DFT results

ordered Zr0.75Ti0.25O2 (Fmm2) by an optimally tuned hybrid with spin-orbit coupling => calculated band gap 5.53 eV
Hg2AgBSe4 (I-42m), (001) surface by r²SCAN+rVV10 (remark: may be polar) => surface energy 1.22 J/m²